Computed values

Rb2NaZrOF5 (I4mm, #107), (100) facet, film thickness 9.2 Å by DFT (r2SCAN) => calculated Eg (direct) 5.058 eV